DFT results

r²SCAN+rVV10 predicts that rhombohedral BaLa2P (space group R-3m) has a shortest La–P distance of 2.93 Å and a Ba–Ba nearest-neighbor distance of 4.17 Å.
DFT (r2SCAN) predicts that Ca2RhZn (space group P21/m) has a mean Bader charge on calcium atoms of 1.31 e, a mean Bader charge on rhodium atoms of -1.88 e and a mean Bader charge on zinc atoms of -0.74 e.
DFT (r2SCAN) predicts that tetragonal Ta4CoP (space group P4/mcc) has a Co quadrupolar coupling magnitude of 23.5 MHz, a highest ν_NQR(Co) of 5.05 MHz, an electric field gradient V_zz at P of 7.04 ×10²¹ V/m² and an asymmetry parameter of the electric field gradient at P of 0.00.
DFT (r2SCAN) gives tetragonal FeCo8 (space group I4/mmm) an electric field gradient V_zz at Fe of 0.18 ×10²¹ V/m² and an asymmetry parameter of the electric field gradient at Fe of 0.00.
DFT (r2SCAN) gives Mg2IrAl3 (space group P63/mmc) an orbital-resolved DOS at E_F for Ir 5d (eV⁻¹ per Ir atom) of 0.44 and an orbital-resolved DOS at E_F for Al 3p (eV⁻¹ per Al atom) of 0.48.
r²SCAN shifted to the HSE06 gap predicts that rhombohedral Li3PuS3 (space group R-3) has a calculated onset–gap separation (E_onset − E_gap) of 0.20 eV, an E_onset (direct absorption, α = 10/μm) of 4.12 eV, a direct absorption coefficient at 589 nm of 0.00 per μm and an ideal solar conversion efficiency of a 0.5 micron thick PV cell without phonon-assisted absorption of 10.3 %.
DFT (r2SCAN) gives orthorhombic Y6Cu5 (space group Immm) an avg. Bader vol. (Y) of 18.4 Å3 and an avg. Bader vol. (Cu) of 27.1 Å3.
r²SCAN+rVV10 predicts that monoclinic K2IrBr4Cl2 (space group C2/m) has a magnetization M of 0.00 μB/atom.
DFT (r2SCAN) predicts that SrRh2Cu4 (space group I4/mmm) has a maximum ρλ over the transport axes of 14.3 ×10⁻¹⁶ Ω m² and a transport spin polarisation of 10 %.
DFT (r2SCAN) predicts that orthorhombic Tm2Ni2Al (space group Immm) has an electric field gradient V_zz at Ni of 4.91 ×10²¹ V/m², an asymmetry parameter of the electric field gradient at Ni of 0.05, a Ni quadrupolar coupling magnitude of 19.2 MHz, a highest ν_NQR(Ni) of 9.62 MHz, an electric field gradient V_zz at Al of 2.21 ×10²¹ V/m² and an asymmetry parameter of the electric field gradient at Al of 0.59.
DFT (r2SCAN) gives ScRhIrAl (space group F-43m) a modulus of rigidity (G) of 106 GPa, an E-modulus of 269 GPa, a Poisson's ratio σ of 0.27, a volumetric mass density of 10.3 g cm⁻³, a bulk modulus under hydrostatic loading of 196 GPa and an A_U of 0.00.
r²SCAN shifted to the HSE06 gap gives monoclinic Na2SrThO4 (space group P2/m) a refractive index for 589 nm light polarised at an angle of 35° to the a-axis of 1.77, a RI at 589 nm (along b) of 1.86 and a n(589 nm) at 15° from c of 1.88.
DFT (r2SCAN) gives tetragonal CaAgAu2Ga (space group I-4m2) a maximum ρλ over the transport axes of 14.1 ×10⁻¹⁶ Ω m².
DFT (r2SCAN) predicts that monoclinic CaYPt (space group C2/m) has a maximum ρλ over the transport axes of 23.0 ×10⁻¹⁶ Ω m².
r²SCAN+U predicts that Y2ScVO6 (space group R3) has an average electron effective mass of 11.00 m_0.
DFT (r2SCAN) gives monoclinic Zr2Cu (space group C2/m) an electric field gradient V_zz at Cu of 5.57 ×10²¹ V/m², an asymmetry parameter of the electric field gradient at Cu of 0.34, a Cu quadrupolar coupling magnitude of 29.6 MHz and a highest ν_NQR(Cu) of 15.1 MHz.